crystal  case  functional  remark  energy of the transition state relative to the gas-phase reactant [eV]
formation of CH<sub>2</sub>OH* and H* from CH<sub>3</sub>OH* on the Ru(10-15) slab with EtCp preadsorbed at a surface density of 1.8 nm⁻²  surface cell area 1.69 nm²  RPBE//rev-vdW-DF2  any barrier to entering the layer is left out  0.75
the reaction H2O* → OH* + H* on Rh(111) precovered with 2.5 Me-amd per nm²  1.57 nm² cell, Me-amd: N,N'-dimethylacetamidinate  RPBE//rev-vdW-DF2  any barrier to entering the layer is left out  1.09
dissociation of adsorbed MoCl<sub>5</sub> into adsorbed MoCl<sub>4</sub> and Cl on CO-precovered Mo(321) (7.2 CO per nm²)  surface cell area 1.11 nm²  optB88-vdW//rev-vdW-DF2  the same calculation in rev-vdW-DF2 missed its lab check on clean surfaces' barriers; the layer rearranges into a higher form than its reference, and a lower one may exist; any barrier to entering the layer is left out  -4.27
N<sub>2</sub>H<sub>4</sub>* → 2 NH<sub>2</sub>* on Cp-precovered Ir(111) (1.9 Cp/nm²)  surface cell area 1.61 nm²  rev-vdW-DF2  this method missed its lab check on clean surfaces' barriers; the layer has a lower arrangement that the search missed; any barrier to entering the layer is left out  -1.02